DFT results

Within HSE06 on r2SCAN geometries, an O atom (bonded to 4 In; 3.77 Å from the defect) at interstitial H (charge -1; as a hydroxyl; nearest metals In at 2.4 Å, In at 2.5 Å, In at 2.5 Å, In at 2.6 Å and In at 3.1 Å) in amorphous 10:1:1 indium-gallium-zinc oxide (remark: such values missed their lab check; a learned potential made the glass; it may ionize in a larger cell; metals trap two of the electrons, and in HSE06 such forms are almost never as stable as charge +1; includes a lasting rearrangement of the glass) is found to have a ¹⁷O QCC (C_Q) of 2.44 MHz. the gas-phase dissociative ionization e⁻ + FeCp(CO) → Fe(CO)⁺ + Cp + 2 e⁻ was studied in ωB97M-V//ωB97X-D3(BJ) (remark: not checked against measurements), where its 0 K thermochemical threshold energy equals 10.42 eV. Within PBE0-D3(BJ) on r2SCAN+rVV10 geometries, the reaction C=C + HF → C(F)-CH of one molecule with one C=C bond in a-C:H network whose H atomic fraction is 36% (represented by C₉₆H₅₄) (at one 1.34 Å bond picked for a low transition state, with the attacked C bonded to 3 C, and the double bond's other C to 1 H and 2 C at angles of 116° and 128° to the bond) (remark: not checked against measurements; the glass is a bond-switching model) is found to have a pre-reactive complex energy relative to the separated reactants (free molecule and empty glass) of -0.32 eV. Within transition-state theory on r2SCAN+rVV10, the reaction [C4H10O3P]H* + Hf(MeCp)2Me(OMe) → [C4H10O3P]Hf(MeCp)2(OMe)* + CH4 (Hf(MeCp)2Me(OMe) = methoxo(methyl)bis(methylcyclopentadienyl)hafnium) at a full inhibitor layer of butylphosphonic acid (bound by BuPO3H2 → PC4H10O3* + ½ H2; 5.7 per nm²), less one molecule per cell, on Ru (0001), bare (at a gas pressure of 10 Pa, in a 1.57 nm² simulation cell) (remark: not checked against measurements; from a constrained structure, not a true saddle; the final products' energy is unknown; the reference layer relaxed to a lower form; with estimated vibrations) is found to have a lg(r_net / s⁻¹) per site, competing pathways excluded, T = 150 °C of -41.7, a lg(r_net / s⁻¹) per site, competing pathways excluded, T = 250 °C of -34.6 and a lg(r_net / s⁻¹) per site, competing pathways excluded, T = 350 °C of -29.7. Within r2SCAN+rVV10 with HSE06 band edges, Cr on Cd's site in wurtzite CdS (P63mc) (remark: such peaks were too low in GaN; this method missed its lab check on levels) is found to have a peak emission energy Eem for hole capture at charge 0 (if radiative) of 0.83 eV. Within LAK on r2SCAN geometries, an O atom (bonded to 1 Ga and 2 Zn; 3.89 Å from the defect) at an O vacancy (charge 0; the missing O was bonded to 1 In and 3 Zn; nearest metals Zn at 1.8 Å, In at 1.9 Å, Zn at 2.3 Å and Zn at 2.7 Å) in amorphous InGaZnO4 of low density (5.24 g/cm³) (remark: such values missed their lab check; a learned potential made the glass) is found to have a ¹⁷O QCC (C_Q) of 3.95 MHz. The band of the Ge-H stretch of GeH bonded to Ge and two Si (one mode per cell) at the reacting site after the step SiH3CH3(g) → SiH2CH3* + H* (at the two atoms of one dimer (bare Ge and bare Ge)) on Si(001)-(2×1) surface terminated with hydrogen except at the reaction site (cell area 2.4 nm²) was studied in rev-vdW-DF2 (remark: not checked against measurements; the product may have lower forms), where its infrared band strength per cell for out-of-plane polarisation equals 22 km/mol. the (114)[1-10] symmetrical tilt grain boundary in C11b WSi₂ was studied in r2SCAN (remark: not checked against measurements), where its interfacial work of separation equals 3.56 J m⁻².